Computed values

[r²SCAN+rVV10] amorphous SiO2 film surface with an areal OH density of 4.1/nm², H2O adsorbed on a full inhibitor layer of pivalic acid (bound by tBuCOOH + OH* → C5H9O2* + H2O; 2.8 per nm²), 1.45 nm² of surface per supercell (remark: one patch of a glass that a learned potential made; the slab has a lower form): change in surface dipole moment per simulation cell upon adsorption (positive when its positive end faces outward) = -0.12 e Å, ZPE correction to the adsorption energy = 0.07 eV, ΔS_ads (harmonic, 250 °C, 1 bar) = -116 J/(mol K)